Calculated properties

| crystal | symmetry | system | method | remark | result |
|---|---|---|---|---|---|
| diamond cubic Si | Fd-3m | Pt on Si's site next to S on Si's site, in its lowest form at each charge | DFT-r2SCAN | the spin is unsure | (+/0) level relative to the valence band maximum 0.49 eV; d(E<sub>T</sub> − E<sub>V</sub>)/dp, +1/0 level -4 meV/GPa; pressure derivative of the (+1/0) level depth below the conduction-band minimum -14 meV/GPa |
| α-cristobalite SiO2(101) with 4.9 single silanols per nm² | - | C atom (in a molecule with no bond to the surface; bonded to 3 H and Hf; one of 2 alike) of intact adsorbed HfCp2Me2, coverage 0.61 per nm² | HSE06 ΔSCF on r²SCAN+rVV10 geometries | its lab check passed, but had no case like this | C 1s core ionization energy (relative to the vacuum level of the surface with no adsorbate, calibrated using one experimental peak) 288.18 eV |
| clean (100) surface of copper | - | N atom (bonded to 2 C and Si, and to Cu of the surface; one of 2 alike) of intact adsorbed SiMe2(NMe2)2, adsorbed at a surface density of 0.99 × 10¹⁴ per cm² | r²SCAN on r²SCAN+rVV10 geometries | - | ground-state Bader charge of N -1.47 e |
| Si3H8 adsorbed on Co/Si-terminated CoSi(100) precovered with 3.4 CO per nm² | - | 1.17 nm² cell | rev-vdW-DF2 | it may split as it lands | total net Bader charge summed over the adsorbate atoms -0.09 e; work function change upon adsorption, ΔΦ -0.19 eV; maximum harmonic vibrational wavenumber of the adsorbate 2159 cm-1 |
| non-crystalline In-Ga oxide of metal composition In:Ga = 2:1 | - | O atom (neighbours Ga at 1.85 Å (which has 5 O), Ga at 1.96 Å (5 O), In at 2.08 Å (5 O)), quenched sample no. 5, free of defects, convolved with a 1 eV broadening function, energies calibrated on the observed peak of ZnO | r²SCAN with a full core hole | not checked against measurements; a learned potential made the glass | absolute height of the 1st of 2 peaks in the oxygen K-edge absorption spectrum 1.23 Mb; O K-edge absorption cross section at the 2nd of 2 peaks 0.66 Mb |
| oxygen vacancy with incorporated hydrogen near the interface between amorphous ZrO<sub>2</sub> and the amorphous Al<sub>2</sub>O<sub>3</sub> beneath it | - | 0.9 Å into the a-Al<sub>2</sub>O<sub>3</sub> from interface 1 | TASK | one site in one model; the passivant doesn't stay bonded at the defect; a nearby site is lower; a lower state of another sort isn't counted; includes a wider rearrangement of the stack; its depth differs with its charge; the same calculation in HSE06 missed its lab check | thermodynamic charge-state transition energy (+3/+1) measured from the valence band top of amorphous ZrO<sub>2</sub> 2.15 eV |
| reaction Ir(EtCp)(chd)* → Ir(cyclo[CH2CHCHCHCHCH])(EtCp)* + H* on Ir(111) precovered with 5.6 NH per nm² | - | 1.61 nm² cell, chd: 1,3-cyclohexadiene | optB88-vdW//rev-vdW-DF2 | the same calculation in rev-vdW-DF2 missed its lab check on clean surfaces' barriers; the layer rearranges into a lower form than its reference; counts from the reactant's rearranged layer; the search may have missed a lower arrangement of the layer | transition-state energy relative to the adsorbed reactant 1.14 eV |
| Ni(CO)4 adsorbed on Si-terminated NiSi2(111) precovered with 15.6 Ni per nm² | - | 1.15 nm² cell | rev-vdW-DF2 | an adsorbed state may be short-lived; it may split as it lands | total net Bader charge summed over the adsorbate atoms -0.47 e; work function change upon adsorption, ΔΦ -0.05 eV; maximum harmonic vibrational wavenumber of the adsorbate 2061 cm-1 |
| bare (0001)-oriented slab of hexagonal La<sub>2</sub>O<sub>3</sub> | - | F atom (in F5Mo; bonded to Mo; one of 2 alike) of reacted MoF6 (split into F5MoO (with O from the slab, on La) and F (on La)), adsorbed at a surface density of 0.83 × 10¹⁴ per cm² | r²SCAN ΔSCF on r²SCAN+rVV10 geometries | not checked against measurements; other products may be lower; a little less sure, as it converged slowly | F 1s binding energy shift relative to F bonded to Mo in gas-phase MoF<sub>6</sub> -2.75 eV; screening contribution to the F 1s binding energy shift with respect to F bound to Mo in gaseous MoF<sub>6</sub> -1.89 eV |
| non-crystalline Ga-Zn oxide of metal composition Ga:Zn = 1:2 | - | O atom (bonded to 2 Ga and 1 Zn; 3.37 Å from the defect) at an O vacancy (charge 0; the missing O was bonded to 1 Ga and 3 Zn; nearest metals Zn at 1.7 Å, Zn at 1.8 Å, Zn at 1.9 Å, Ga at 3.0 Å and Zn at 3.2 Å) | HSE06 on r²SCAN geometries | such values missed their lab check; a learned potential made the glass; includes a lasting rearrangement of the glass | oxygen-17 quadrupolar coupling C_Q 4.83 MHz |
| interstitial P atom in the subsurface layers of the Si/Ti-terminated Ti<sub>5</sub>Si<sub>3</sub>(0001) slab | - | P areal density 2.1 nm⁻², energetically preferred site between 2.15 and 4.3 Å deep | BEEF-vdW on rescaled rev-vdW-DF2 geometries | the same calculation in rev-vdW-DF2 missed its lab check on pure metals | P absorption energy E<sub>abs</sub> referenced to gas-phase PH<sub>3</sub> − 3/2 H<sub>2</sub> (negative values are exothermic) -2.32 eV; energy relative to the P adatom -0.41 eV |
| wurtzite GaN | P63mc | Mn on Ga's site next to Si on Ga's site, charge +1, Cs symmetry, local vibrational mode: the 4th highest of 8, mainly a stretch of N-Si | DFT-r2SCAN | may lie within the host's longitudinal optical band | ²⁸Si→³⁰Si isotope shift of the harmonic frequency for the defect's Si atom -4.0 cm-1; Δω<sub>harm</sub> (¹⁴N → ¹⁵N at an N site 1.79 Å from the defect Si) -14.2 cm-1 |
| zinc blende Al0.67Sc0.33N with Ca on 4.17% of the cation sites and Ti on 4.17% of the cation sites | - | stress-free, one quasi-random Al28Sc16Ti2Ca2N48 cell | r²SCAN+rVV10 | not checked against measurements | energy above the wurtzite phase 120.7 meV per formula unit |
| NV<sub>2</sub> | P-31m | substitutional Ga on the N site, lowest-energy inequivalent site | PBEsol on r²SCAN geometries | not checked against measurements | Ga impurity formation energy, referenced to bulk Ga and N<sub>2</sub> 7.05 eV |
| Si DB backed by three C atoms near the 4H-SiC(1-100)/SiO<sub>2</sub> interface | - | 0.2 Å into the 4H-SiC from interface 1, total charge 0, reaction: Si• + H2O → Si-OH + H | LC-ωPBE | one path at one site in one model; not checked against measurements | forward reaction barrier 1.45 eV |
| aqueous conversion of [Ag(C2H3O2)(OH)]⁻ (linear, singlet, ligand bound by 1 carboxyl O) to [Ag(C2H3O2)(OH)(H2O)]⁻ (T-shaped, singlet, ligand bound by 1 carboxyl O) | - | balanced by liquid water; ligand, in any protonation state: acetate | r²SCAN-D4/SMD//B3LYP-D4 with no outer waters | not checked against measurements | ΔG° at 25 °C 22.7 kJ/mol |